DFT results

| Compound | Symmetry | Functional | Magnetization M [μB/atom] |
|---|---|---|---|
| CuSeS | Pmn2₁, orthorhombic | r2SCAN | 0.00 |